DFT results

When the band of the O-H stretch of hydrogen-bonded OH bonded to two Al (one mode per cell) at the reacting site before the step O-H* + Si(nPr)Cl3 → O-Si(nPr)Cl2* + HCl on hydroxylated alpha-Al$_{2}$O$_{3}$ (0001) carrying 15.3 × 10¹⁴ bridging OH/cm² (slab model with a cell area of 1.4 nm²) is calculated with DFT (PBEsol), the average length of the bonds undergoing the stretching vibration is 0.989 angstrom. We ran r2SCAN+rVV10 on a C atom (bonded to H and 2 C, and to Pd of the surface) of intact adsorbed Ru(EtCp)2 on pristine Pd(111) (θ = 0.95 nm⁻²) (remark: partly dissociated, with a bond stretched by over 18%) and found that its bonded C–H distance is 1.09 angstrom, its length of the shortest carbon–carbon bond is 1.47 angstrom, its upper end of the C–C bond-length range is 1.48 angstrom, its adsorbate–substrate bond distance d(C–Pd) is 2.07 angstrom and its vertical distance above the highest heavy atom of the adsorbate-free surface is 2.1 angstrom. We ran RPBE ΔSCF on r2SCAN+rVV10 geometries on an N atom (bonded to 2 C and W) of intact adsorbed W(NtBu)2(NMe2)2 on pristine Mo(110) (θ = 0.65 nm⁻²) (remark: its lab check passed, but had no case like this; partly dissociated, with a bond stretched by over 18%; at best metastable, as a reacted form is lower) and found that its E$_{B}$(N 1s) (E$_{F}$ = 0, calibrated to one experimental line) is 398.12 eV. We ran PBEsol ΔSCF on r2SCAN geometries on Hg on Ga's site in wurtzite GaN (P63mc) (charge -1, atom: Ga with 4 N at 1.89 to 1.96 Å, 3.2 Å from the defect) (remark: such values missed their lab check, which had only other elements) and found that its binding-energy shift of the Ga 2p photoemission peak from its position in the defect-free material is -0.50 eV.